1. tetragonal W4Al (I4/m, No. 87): DFT-PBE volume 15.9 Å³ per atom
2. defect chalcopyrite zinc aluminum telluride: DFT-HSE06 calculated band gap 2.45 eV